| Formula | Space group | Theory | Theoretical least direct gap [eV] |
|---|---|---|---|
| Al$_{2}$SbP | #122 | r2SCAN+rVV10 | 1.46 |
| indium monoxide | #139 | HSE06 | 1.64 |
| Mg8Hg3RuS12 | P1 | HSE06 | 1.95 |
| CuZn$_{2}$AlSe$_{4}$ | #121 | HSE06 | 2.25 |